## Ge1 Hg1 Te1 (#156), neutral Hg vacancy, simulation box of 27 atoms
hybrid DFT (HSE06) results
average DOS within approximately ±0.4 eV of the Fermi level: 0.084 states/eV per atom

## Al2 Pt3 Zr1 (#194), Si dopant on an Al site, site fraction 1/12
r2SCAN+rVV10 results
average DOS within approximately ±0.4 eV of the Fermi level: 0.379 states/eV per atom

## Cu1 Ga4 Rh3 Sr2 (#115), neutral interstitial H, simulation box of 30 atoms
hybrid DFT (HSE06) results
average DOS within approximately ±0.4 eV of the Fermi level: 0.403 states/eV per atom

## Ag5 Au6 Cu1 (#71), neutral Au vacancy (next to 6 Ag, 4 Au and 2 Cu), simulation box of 36 atoms
DFT (PBEsol) results
average DOS within approximately ±0.4 eV of the Fermi level: 0.271 states/eV per atom